First-principles data

- otherwise H-covered 4H-SiC(11-20), reaction BH3(g) → BH2* + H* (dissociative adsorption; BH2 goes to the C atom and H to the Si atom) at two bonded surface atoms (bare Si and bare C), 1.07 nm² cell: r2SCAN+rVV10 (remark: the adsorbed state is at another site) zero-point correction to the adsorption energy before reaction 0.14 eV
- a-InGaZnO (In:Ga:Zn = 4:1:1), O atom (bonded to 3 In and 1 Ga; 2.66 Å from the defect) at an O vacancy holding one H (charge +1; as H on metal; the missing O was bonded to 2 In, 1 Ga and 1 Zn; nearest metals Ga at 2.0 Å, Zn at 2.2 Å, In at 2.4 Å, In at 2.6 Å and In at 2.8 Å): r2SCAN meta-GGA (remark: such values missed their lab check; a learned potential made the glass; the sign means little, as η is near 1) quadrupole coupling C_Q of ¹⁷O -1.63 MHz, field-gradient asymmetry η 0.90